Computed values

Hf(NEtMe)4 adsorbed on hydroxylated wurtzite ZnO(0001), with 5.6 bridging OH per nm², coverage 0.69 per nm², intact; RPBE-D3//r2SCAN+rVV10 (remark: not checked against measurements; the slab has an unscreened polarization field; a bond of the surface opens); electronic adsorption energy ΔE_ads, exothermic negative -2.81 eV
cyclo[CH(SiCl3)CHCHCHCH]/tetragonal MoSi2(110), Mo/Si termination; r2SCAN+rVV10//rev-vdW-DF2 (remark: the same calculation in rev-vdW-DF2 missed its lab check; some starts fell apart, so it may be short-lived); adsorbate binding energy (negative = attractive) -1.93 eV; ΔE_form (ref. HCl(g), SiH4(g), CH4(g), H2(g)) 2.15 eV
Al(CH3O)(CH3)2 adsorbed on the ZrAl3(110) surface, D0₂₃ structure, Al-terminated; r2SCAN+rVV10//rev-vdW-DF2 (remark: the same calculation in rev-vdW-DF2 missed its lab check; some starts fell apart, so it may be short-lived); adsorbate binding energy (negative = attractive) -2.16 eV; E_form using solid Al and CH4, H2O and H2 gases as references -0.27 eV
cyclo[CH2CH2CH2CH2CH2] adsorbed on Ir(100); optB88-vdW//rev-vdW-DF2 (remark: the same calculation in rev-vdW-DF2 missed its lab check); adsorbate binding energy (negative = attractive) -0.75 eV; E_f (vs. CH4(g), H2(g)) 2.72 eV
RuCp2 adsorbed on Al-terminated RuAl(100) precovered with 2.5 (Cp) per nm², 1.61 nm² cell; r2SCAN+rVV10//rev-vdW-DF2 (remark: the same calculation in rev-vdW-DF2 missed its lab check on clean surfaces); adsorbate binding energy (negative = attractive) -0.71 eV; adsorption energy relative to that on the clean surface (positive = destabilized) -0.12 eV
C2H6 adsorbed on Si(111), with one Cl on each top Si atom, coverage 0.87 per nm², intact; RPBE-D3//r2SCAN+rVV10 (remark: not checked against measurements); electronic adsorption energy ΔE_ads, exothermic negative -0.17 eV
adsorbed CF on TMS-capped α-cristobalite SiO2(101), 2.4 O-TMS/nm² and 2.4 OH/nm², coverage 0.61 per nm², intact; RPBE-D3//r2SCAN+rVV10 (remark: not checked against measurements; distant slab atoms move, so it may depend on the cell's size; one of several forms of this termination; at best metastable, as a reacted form is lower in r2SCAN+rVV10); electronic adsorption energy ΔE_ads, exothermic negative -0.23 eV
CH3CH(CH3)CH3 on η2-CuAl(001) with mixed Al/Cu termination (cell axes ordered b < c < a); r2SCAN+rVV10//rev-vdW-DF2 (remark: the same calculation in rev-vdW-DF2 missed its lab check); adsorbate binding energy (negative = attractive) -0.41 eV; E_f (vs. CH4(g), H2(g)) 1.74 eV
BCl3 adsorbed on bare IrO2(110), coverage 0.83 per nm², intact; r2SCAN+rVV10 (remark: this method missed its lab check; the thin slab distorts; at best metastable, as a reacted form is lower in r2SCAN+rVV10); electronic adsorption energy ΔE_ads, exothermic negative -2.37 eV
MoO2Cl2 adsorbed on Si-terminated Mo3Si(110) precovered with 7.4 CH3 per nm², 1.35 nm² cell; r2SCAN+rVV10//rev-vdW-DF2 (remark: the same calculation in rev-vdW-DF2 missed its lab check on clean surfaces; the surface itself rearranges; the layer rearranges into a higher form than its reference, and a lower one may exist; the layer has a lower arrangement that the search missed); adsorbate binding energy (negative = attractive) -1.64 eV
CH3CH2OH* on CH3-precovered Ru(0001), 5.9 CH3 nm⁻², 1.02 nm² cell; rev-vdW-DF2 (remark: this method missed its lab check on clean surfaces); adsorbate binding energy (negative = attractive) -0.48 eV
CHF3 on the hydroxylated (111) surface of cubic bixbyite In2O3, 3.4 bridging OH nm⁻², coverage 0.56 per nm², intact; ωB97M-V//r2SCAN+rVV10 (remark: not checked against measurements); electronic adsorption energy ΔE_ads, exothermic negative -0.52 eV
SiHCl3 over fluorinated rutile SnO2(110) bearing F at 4.7 nm⁻² in terminal and 4.7 nm⁻² in bridging sites, coverage 0.78 per nm², intact; RPBE-D3//r2SCAN+rVV10 (remark: not checked against measurements; depends on the slab's thickness; at best metastable, as a reacted form is lower in r2SCAN+rVV10); electronic adsorption energy ΔE_ads, exothermic negative -0.33 eV
CoCp2 adsorbed on bare Cu2O(111), coverage 0.81 per nm², intact; r2SCAN+rVV10 (remark: not checked against measurements; partly dissociated, with a bond stretched by over 18%; a dense layer's value rather than a lone molecule's; the surface is metastable, as it has a lower form); electronic adsorption energy ΔE_ads, exothermic negative -1.66 eV
AlMe2(OiPr) adsorbed on fluorinated rutile TiO2(110), with 5.2 terminal F and 5.2 bridging F per nm², coverage 0.87 per nm², intact; r2SCAN+rVV10 (remark: not checked against measurements; depends on the slab's thickness; counts from the monomer, though the vapour can be largely dimers; the surface is metastable, as it has a lower form; at best metastable, as a reacted form is lower in r2SCAN+rVV10; a bond of the surface opens); electronic adsorption energy ΔE_ads, exothermic negative -1.69 eV
Co(iPr-amd)2 adsorbed on Si-terminated CoSi2(111) precovered with 2.0 N(CH3)2 per nm², 1.49 nm² cell, iPr-amd: N,N'-diisopropylacetamidinate; RPBE//rev-vdW-DF2 (remark: the same calculation in rev-vdW-DF2 missed its lab check on clean surfaces; may be bound too weakly, as this method favours another spin); adsorbate binding energy (negative = attractive) 0.85 eV
aniline adsorbed on GaN(10-10), with one F on each top Ga and one H on each top N, coverage 1.01 per nm², intact; RPBE-D3//r2SCAN+rVV10 (remark: not checked against measurements); electronic adsorption energy ΔE_ads, exothermic negative -0.82 eV
N2H4 adsorbed on Mo(110) precovered with 1.7 C6H6 per nm², 1.75 nm² cell; optB88-vdW//rev-vdW-DF2 (remark: the same calculation in rev-vdW-DF2 missed its lab check on clean surfaces); adsorbate binding energy (negative = attractive) -1.37 eV
Hf(NEtMe)4 adsorbed on bare bixbyite Y2O3(111), coverage 0.52 per nm², intact; r2SCAN+rVV10 (remark: not checked against measurements); electronic adsorption energy ΔE_ads, exothermic negative -3.28 eV
AlH(CH3)2 adsorbed on Al/Co-terminated CoAl(110) precovered with 3.3 CH2CHCH2 per nm², 0.91 nm² cell; rev-vdW-DF2 (remark: this method missed its lab check on clean surfaces); adsorbate binding energy (negative = attractive) -2.39 eV
Hdmap adsorbed on Al-terminated NiAl(100), Hdmap: 1-dimethylamino-2-propanol; rev-vdW-DF2 (remark: this method missed its lab check); adsorbate binding energy (negative = attractive) -1.62 eV; ΔE_form (ref. CH4(g), H2O(g), NH3(g), H2(g)) 2.89 eV
SiMe4 adsorbed on bare InP(110), coverage 0.68 per nm², intact; RPBE-D3//r2SCAN+rVV10 (remark: the same calculation in r2SCAN+rVV10 missed its lab check); electronic adsorption energy ΔE_ads, exothermic negative -0.41 eV
aniline adsorbed on bare Ge(111), with adatoms and rest atoms (2×2), coverage 0.60 per nm², intact; r2SCAN+rVV10 (remark: this method missed its lab check; a bond of the surface opens); electronic adsorption energy ΔE_ads, exothermic negative -0.86 eV
CoCl2 on the Co/Si-terminated (100) surface of CoSi at an initial I coverage of 5.1 atoms nm⁻², 1.17 nm² cell; optB88-vdW//rev-vdW-DF2 (remark: the same calculation in rev-vdW-DF2 missed its lab check on clean surfaces; the layer rearranges into a higher form than its reference, and a lower one may exist; the search may have missed a lower arrangement of the layer); adsorbate binding energy (negative = attractive) -1.82 eV; adsorption energy relative to that on the clean surface (positive = destabilized) 2.03 eV